Calculated properties

Formula, Symmetry, Case, measured, Method, Remark, Result
Ru2IrCuAl4, "P4/mmm, No. 123", "Cd_Al defect, substitution level 1/16", -, DFT (r2SCAN), -, mean density of states in a window of roughly ±0.4 eV centred on EF 0.333 states/eV per atom
ScRhPt2, C2/m, -, -, hybrid DFT (HSE06), -, mean atomic volume 15.3 Å³ per atom
LaPdGe2Si, "I4mm, No. 107", "(100) face, slab thickness = 6.7 Å", -, rev-vdW-DF2, doubtful: it includes the strain energy of another functional's geometry, E_surf 1.08 J/m2
CoPtNi6, "P-6m2, No. 187", "neutral Pt_Ni defect (site 2 of 2), 24 atoms/cell", -, DFT (PBEsol), -, mean density of states in a window of roughly ±0.4 eV centred on EF 1.459 states/eV per atom; spin polarization near the Fermi level -63.87 %; net μ_spin per cell 17.7 Bohr magnetons; largest local spin magnetic moment μ_spin 1.893 Bohr magnetons
Rh3Al2Pt22, "P1, No. 1", pair in the close arrangement, -, DFT (r2SCAN), doubtful: the reference from which the result counts may be unsound, defect pairing energy (negative when pairing is favourable) 0.201 eV
CoPtNi2, "I-4m2, No. 119", -, -, DFT (PBEsol), -, mean density of states in a window of roughly ±0.4 eV centred on EF 1.300 states/eV per atom; spin polarization near the Fermi level -51.45 %; largest local spin magnetic moment μ_spin 1.823 Bohr magnetons
Cd2SnS2Se, "P3m1, No. 156", "(11-20) face, slab thickness = 9.9 Å", -, hybrid DFT (HSE06), -, electron affinity (EA) 4.01 eV
CoNiZn2, "Fm-3m, No. 225", -, -, DFT (PBEsol), without LO-TO splitting, highest Γ-point phonon frequency 264 cm^-1
Zr5TiZn6, Cmmm, "neutral Ti-on-Zn antisite (next to 1 Ti, 6 Zn and 7 Zr), 36-atom cell", -, r2SCAN+rVV10, -, mean density of states in a window of roughly ±0.4 eV centred on EF 0.689 states/eV per atom
BaCu2GaS4, "I-42m, No. 121", "(100) face, slab thickness = 12.7 Å", -, DFT (PBEsol), -, E_surf 0.34 J/m2
low-temperature orthorhombic NaCN, Pmmn, "(001) surface, 19.4 Å film", -, hybrid DFT (HSE06), -, E_surf 0.44 J/m2
Ga6PAs3Sb2, "C222, No. 21", "neutral V_Sb defect, 24 atoms/cell", -, PBE0-1/3, -, calculated maximum gap around the Fermi energy 0.449 eV; calculated HOMO-LUMO energy gap ΔEHL 0.000 eV
GaAlPSb, Pm, -, -, hybrid DFT (HSE06), -, calculated maximum gap around the Fermi energy 0.654 eV; calculated HOMO-LUMO energy gap ΔEHL 0.654 eV
PtGeSb, P21/c, "(010) surface, 12.9 Å film", -, PET-MAD-S 1.6 (machine-learned potential), -, E_surf 1.06 J/m2
TiNbO4, "Cm, No. 8", -, -, DFT (r2SCAN), -, a 8.939 Å; lattice constant b 6.703 Å; unit-cell parameter c 7.315 Å; β (conventional cell) 114.2 deg
CaNi4O8, "R-3m, No. 166", "Si_Ni defect (site 2 of 2), substitution level 1/8", -, BEEF-vdW, -, mean density of states in a window of roughly ±0.4 eV centred on EF 0.517 states/eV per atom; spin polarization near the Fermi level 37.72 %; net μ_spin per cell 3.805 Bohr magnetons; largest local spin magnetic moment μ_spin 1.378 Bohr magnetons
Mn5Co6Si, Immm, -, -, DFT (PBEsol), -, longitudinal sound velocity vl (polycrystalline) 6.881 km/s; vt (polycrystal) 3.835 km/s; Debye temperature from elastic constants 572.0 K
BaCoGa4, "Pmma, No. 51", "neutral V_Ga defect (7-fold site), 24 atoms/cell", -, optPBE-vdW, -, mean density of states in a window of roughly ±0.4 eV centred on EF 0.568 states/eV per atom
In4Al4P7As, "Pm, No. 6", -, -, DD-r2SCANH+SOC, -, calculated maximum gap around the Fermi energy 2.087 eV; calculated HOMO-LUMO energy gap ΔEHL 2.087 eV
GeSi5, "Pmm2, No. 25", "B_Si defect (site 1 of 7), substitution level 1/40", -, DFT (r2SCAN), -, a 3.840 Å; lattice constant b 11.57 Å; unit-cell parameter c 5.445 Å; average distance from the dopant site to its 4 nearest neighbors 2.091 Å; relative change in mean atomic volume -1.852 %
NbWS2Te2, -, "neutral W vacancy in a sheet, 36-atom cell", -, hybrid DFT (HSE06), -, mean density of states in a window of roughly ±0.4 eV centred on EF 0.276 states/eV per atom
LaZrCu, "Cmcm, No. 63", "(100) face, slab thickness = 10.1 Å", -, vdW-DF, doubtful: it includes the strain energy of another functional's geometry, E_surf 1.13 J/m2
ZrNbW2N4, P-6m2, -, -, vdW-DF-cx, -, mean density of states in a window of roughly ±0.2 eV centred on EF 0.207 states/eV per atom
Pt3Ni2Au, P4/mmm, "(110) surface, 3.9 Å film", -, EAM (force field), -, E_surf 2.16 J/m2
orthorhombic CoSe2, "Pnnm, No. 58", -, "CoSe2 (phase not stated): formation enthalpy -118.4 kJ/mol (298.15 K, direct synthesis calorimetry)", BEEF-vdW, -, formation energy from the elements -0.23 eV/atom
Si2C, "I4_1/amd, No. 141", -, -, r2SCAN+D3(BJ)-ATM, -, mean density of states in a window of roughly ±0.4 eV centred on EF 0.143 states/eV per atom
Mg2Zn5STe6, "R3m, No. 160", -, -, PBEsol+D3(BJ), -, calculated maximum gap around the Fermi energy 0.480 eV; calculated HOMO-LUMO energy gap ΔEHL 0.480 eV
AgNCO, "R-3, No. 148", "Co_Ag defect, 16.7% Co doping", -, vdW-DF2, -, calculated maximum gap around the Fermi energy 0.757 eV; calculated HOMO-LUMO energy gap ΔEHL 0.757 eV
Ga4Al2AsSb5, "P1, No. 1", -, -, hybrid DFT (HSE06), -, calculated maximum gap around the Fermi energy 1.111 eV; calculated HOMO-LUMO energy gap ΔEHL 1.111 eV
La2Pd3Zn6, P-62m, -, -, DFT (r2SCAN), -, mean atomic volume 19.1 Å³ per atom
MgZr3Pt2PdAl2, "Amm2, No. 38", "(010) face, slab thickness = 6.2 Å", -, hybrid DFT (HSE06), doubtful: it includes the strain energy of another functional's geometry, E_surf 2.20 J/m2
MgNbOsGa, "F-43m, No. 216", -, -, HISS+SOC, -, calculated min. direct gap 1.433 eV